DFT results

TaN (tantalum nitride) (#189), point defect K_{Ta}, lowest-energy inequivalent site, rich limits bounded by the elemental phases or spontaneous vacancy formation, competing compounds not considered
functional: DFT (r2SCAN)
remark: not checked against measurements; may not be converged with the cell's size
K impurity formation energy in the Ta-rich limit, referenced to bulk K: 5.27 eV
K impurity formation energy in the N-rich limit, referenced to bulk K: 2.57 eV